Calculated properties

| Formula | Symmetry | System | Method | Calculated bandgap [eV] | experiment |
|---|---|---|---|---|---|
| thallium vanadium sulfide | #217 | using the r2SCAN-rVV10 relaxed structure | HISS | 3.02 | band gap = 1.8 eV |